Computed values

| Crystal | Case | Theory | Remark | TS4 Gibbs energy ΔG referenced to the separate reactants at 25 °C (Si–O bond rupture) [kJ/mol] | Relative Gibbs energy of the post-reaction complex (25 °C, separated reactants as zero) [kJ/mol] |
|---|---|---|---|---|---|
| Si-O bond breaking by HF(aq) in SiO2 modeled as a Si(OSiH3)F2-OSiH3 cluster | 4 further explicit waters, etchant at 1 mol/L, associative path | ωB97M-V/SMD//B3LYP-D4 | this method missed its lab check | 34.3 | 27.1 |